[DFT (PBEsol)] VNb4C2N3 (space group No. 187): a = 2.937 Å, lattice parameter c = 14.00 Å, density ρ = 7.757 g/cm3, mean distance to the closest neighbouring atom = 2.180 Å, shortest C–neighbor distance in the first coordination shell = 2.135 Å, maximum first-shell C–neighbour separation r_max = 2.204 Å
[DFT (PBE)] mercuric oxide (space group No. 186): Hill shear modulus = 7.44 GPa, VRH Young's modulus = 21.58 GPa, total energy per atom referenced to the zinc-blende (B3) structure = -7.91 meV per atom, Poisson's ratio νH in the Hill approximation = 0.451, longitudinal wave velocity of the polycrystalline aggregate = 2.933 km/s, polycrystalline transverse sound velocity = 0.877 km/s
[PET-OMat-S (machine-learned potential)] lithium zinc nitride (space group No. 215): bulk modulus = 99 GPa
[rigid-ion Morse (force field)] SnTi2Sr3O9 (space group No. 123): Hill shear modulus = 96.05 GPa, VRH Young's modulus = 240.9 GPa, elastic stiffness constant C11 = 265.4 GPa, elastic stiffness constant C12 = 109.0 GPa, elastic stiffness constant C13 = 112.2 GPa, elastic stiffness constant C33 = 272.1 GPa